Computed values

crystal, system, method, remark, mean cation Bader charge in cation plane 1 [e], mean cation Bader charge in cation plane 2 [e], mean cation Bader charge in cation plane 3 [e], mean cation Bader charge in cation plane 4 [e], mean cation Bader charge in cation plane 5 [e], mean cation Bader charge in cation plane 6 [e]
short-circuited Ru(0001)/Hf0.5Zr0.5O2(111)/Ru(0001) capacitor with a polar Pca2_1 film, "6 cation planes thick, ordered alloy, hcp Ru strained to fit the film, abrupt single-domain model, polarization counted from cubic fluorite, polarized from bottom to top, with one added H atom just above cation plane 4 from the bottom (by its place in the cubic fluorite), one per 45 Å², neutral cell, planes counted from the interface that the polarization points away from", r2SCAN+rVV10, not checked against measurements, 2.56, 2.67, 2.67, 2.67, 2.66, 2.47